bcc W Σ13(510)[001] symmetric tilt GB with Si solute, interstitial, 3.91 solute atoms per nm² by PBEsol + Landauer transport (remark: the same calculation in r2SCAN missed its lab check on pure metals' clean boundaries; may not be converged) => specific resistance added to the clean boundary's 0.477 fΩ m², specific resistance 1.23 fΩ m², mean electron reflection probability 54.1 %, Landauer conductance per area 0.4396 ×10¹⁵ S/m²